{"compound": "GaAl3P4", "space_group": "P-43m", "system": "C on P's site, an ordered alloy", "method": "r2SCAN meta-GGA", "Bader charge of the C atom (defect charge -1) [e]": -2.56}